formula & space group & case & functional & remark & result \\
\hline
Ag$_{2}$Cu$_{7}$(110) slab & #139 & t$_{film}$ = 3.9 Å & GGA-PBEsol & - & surface energy per unit area 1.6 J m⁻² \\
Cu$_{4}$Pt$_{3}$(11-20) slab & #160 & t$_{film}$ = 6.7 Å & r²SCAN & - & surface energy per unit area 2.0 J m⁻² \\
Au$_{4}$Si(001) slab & #20 & t$_{film}$ = 7.8 Å & r2SCAN+SOC & - & DOS near E$_{F}$ (about ±0.2 eV) 0.326 states/eV per atom \\
LaMg$_{2}$N$_{4}$Nb & #31 & Ce replacing La, substituted fraction x = 1/4 & PBEsol+U & - & M$_{tot}$ per cell 0.988 μ_B; maximum atom-resolved spin moment 0.760 μ_B \\
Hf2ZrS4Se2 & - & neutral Zr vacancy in a sheet, 36-atom cell & mBEEF & doubtful: the moment doesn't fit the electron count, so bands are partly filled on this k-mesh & M$_{tot}$ per cell 1 μ_B; maximum atom-resolved spin moment 0.223 μ_B \\
C$_{2}$SiTi$_{2}$V$_{2}$ & #12 & - & MACE-MPA-0 (machine-learned potential) & doubtful: it relaxed to a cell whose proportions differ from the given one's by over 8% & heat of formation -0.5 eV atom⁻¹ \\
In$_{3}$La$_{3}$Rh$_{2}$ & #2 & neutral La monovacancy (14-fold site), 32 atoms per supercell, pure elements as reference & r²SCAN & - & formation enthalpy 2.6 eV \\
AuPSr(001) slab & #198 & t$_{film}$ = 9.8 Å & HISS & doubtful: it includes the strain energy of another functional's geometry & surface energy per unit area 0.8 J m⁻² \\
δ′-strontium metasilicate & - & Se replacing O (site 3 of 6), substituted fraction x = 1/24 & RS-DDH & - & calculated widest band gap in the vicinity of the Fermi level 6.959 eV; calculated E$_{gap}$ (HOMO-LUMO) 6.959 eV \\
AuCaZn$_{3}$ & #107 & - & EV93 & - & calculated bandgap energy 0.0 eV \\
HfIr$_{2}$Sc & #123 & Ti replacing Sc, substituted fraction x = 1/8 & r2SCAN+SOC & - & DOS near E$_{F}$ (about ±0.4 eV) 0.570 states/eV per atom \\
N$_{2}$SiTi$_{4}$ & #63 & C replacing N, substituted fraction x = 1/12 & GGA-PBEsol & - & DOS near E$_{F}$ (about ±0.4 eV) 0.496 states/eV per atom \\
Ir$_{3}$MgNb$_{2}$ & #123 & neutral Nb-on-Mg antisite defect, 24-atom host supercell & HSE & - & DOS near E$_{F}$ (about ±0.4 eV) 0.579 states/eV per atom \\
YLu2Sc3Pd6 & Immm & - & r²SCAN & - & calculated bandgap energy 0.0 eV \\
Co3NiCu2 & Pm & - & PBEsol+DMFT & - & maximum dynamically screened moment of a d shell in the paramagnetic state 1.278 μ_B; maximum equal-time d-shell moment 1.730 μ_B; ratio of the quasiparticle effective mass to the band mass 3.632 \\
SnSi5 & P1 & Ge substituting for Si (site 8 of 10), 1 in 30 & GGA-PBEsol & - & substitution energy 0.0 eV \\
ordered In$_{0.6}$Ga$_{0.2}$Al$_{0.2}$As$_{0.6}$Sb$_{0.4}$ & #8 & - & MACE-MPA-0+D3(BJ) (machine-learned potential) & - & mean atomic volume 28 Å3/atom \\
BaAuNiSn2 & - & (100) film, about 9 Å thick (on the ordered crystal's own axes), with In for the outermost Sn & optB86b-vdW & - & vacuum work function 3.6 eV \\
Zr4InSiC2 & P-6m2 & neutral In vacancy, 32-atom cell & HISS & - & DOS near E$_{F}$ (about ±0.4 eV) 0.342 states/eV per atom \\
LaMg$_{8}$Zn$_{4}$ & #139 & Al replacing Zn (site 1 of 2), substituted fraction x = 1/16 & GGA-PBEsol & - & substitution energy 0.0 eV \\
monoclinic Ba$_{2}$CuO$_{7}$Si$_{2}$ & - & neutral Ba monovacancy, 24-atom host supercell & r²SCAN & - & mean radial shift ⟨Δr⟩ of the defect's first neighbours (negative if inward) 0.163 Å; displacement d$_{max}$ of the most displaced host atom 0.477 Å \\
Ag2Sb2Se5S & Cm & - & PET-OMat-S (machine-learned potential) & - & bulk elastic modulus 29 GPa \\
CuKTe(11-20) slab & #187 & t$_{film}$ = 15.4 Å & HISS & - & E$_{vac}$ − E$_{CBM}$ 2.3 eV \\
AuRh$_{2}$Y$_{2}$(101) slab & #127 & t$_{film}$ = 10.1 Å & GGA-PBEsol & - & vacuum work function 3.4 eV \\
Pt$_{2}$Rh & #139 & neutral H interstitial, 27-atom supercell, Pt-rich conditions & GGA-PBEsol & - & formation enthalpy 0.5 eV \\
Ga$_{3}$Ge$_{2}$Y$_{3}$Zn & #157 & - & r²SCAN & - & a 7.104 Å; lattice parameter c 4.114 Å \\
Cl$_{2}$F$_{4}$Rb$_{2}$W(010) slab & #12 & t$_{film}$ = 12.3 Å & r²SCAN & - & vacuum work function 2.7 eV \\
Ba$_{3}$Nb$_{2}$O$_{9}$Sr & #164 & C replacing O (6-fold site), substituted fraction x = 1/18 & r2SCAN+D3(BJ) & - & M$_{tot}$ per cell 2 μ_B; maximum atom-resolved spin moment 1.224 μ_B \\
RbCaCl$_{3}$ (rubidium calcium chloride) & #161 & neutral Ca-on-Rb antisite defect, 40-atom host supercell & HSE & - & calculated widest band gap in the vicinity of the Fermi level 5.497 eV; calculated E$_{gap}$ (HOMO-LUMO) 0.686 eV; M$_{tot}$ per cell 1 μ_B; maximum atom-resolved spin moment 0.157 μ_B \\
Ag$_{2}$GeIn$_{2}$O$_{6}$ & #12 & N replacing O (4-fold site), substituted fraction x = 1/18 & HSE & - & calculated widest band gap in the vicinity of the Fermi level 1.808 eV; calculated E$_{gap}$ (HOMO-LUMO) 0.000 eV \\
Co$_{3}$FeGe(001) slab & #63 & t$_{film}$ = 5.9 Å & GGA-PBEsol & - & surface energy per unit area 2.1 J m⁻² \\
ordered Ba$_{0.5}$Ca$_{0.5}$GaSi & #194 & neutral Si monovacancy, 36 atoms per supercell, pure elements as reference & HSE & doubtful: it includes the strain energy of another functional's geometry & formation enthalpy 1.7 eV \\